DFT results

Crystal  Symmetry  System  Theory  Remark  Result
Al  Fm-3m  cleavage through a sheet of Rh on Al sites in the (111) plane, 3.63 Rh per nm² or 1 per 4 primitive cells of the plane, neutral cell, cut between atomic planes 2.30 Å apart  DFT-r2SCAN  -  traction at a rigid opening displacement of 2.2 Å 2.63 GPa
a-InGaZnO4 model prepared by cooling at 270 K/ps  -  Ga atom (bonded to 4 O; 3.38 Å from the defect) at an O vacancy (charge +2; the missing O was bonded to 1 In and 3 Zn; nearest metals Zn at 1.9 Å, Zn at 2.1 Å, In at 2.6 Å, Zn at 2.9 Å and Ga at 3.3 Å)  DFT-r2SCAN  such values missed their lab check; a learned potential made the glass; includes a lasting rearrangement of the glass  ⁷¹Ga C_Q 31.7 MHz; η (EFG) 0.26
NbCl5/α-Al2O3(0001) adsorption system, bare surface  -  coverage 0.73 per nm², intact  r2SCAN+rVV10  at best metastable, as a reacted form is lower in r2SCAN+rVV10  shortest Nb(adsorbate)-O(surface) bond length 2.13 angstrom; shortest Cl(adsorbate)-Al(surface) bond length 2.19 angstrom; largest adsorption-induced change in Nb-Cl bond length 0.313 angstrom
the gas-phase abstraction AlCl3 + CH3 → AlCl2 + CH3Cl  -  -  transition-state theory with Eckart tunneling on CCSD(T)//ωB97X-D3(BJ)  this method's rates of abstraction were about tenfold off measurements  common logarithm of the high-pressure limiting rate coefficient in cm³ molecule⁻¹ s⁻¹ at 100 °C -31.8; common logarithm of the high-pressure limiting rate coefficient in cm³ molecule⁻¹ s⁻¹ at 200 °C -27.7; common logarithm of the high-pressure limiting rate coefficient in cm³ molecule⁻¹ s⁻¹ at 300 °C -25.1; common logarithm of the high-pressure limiting rate coefficient in cm³ molecule⁻¹ s⁻¹ at 400 °C -23.2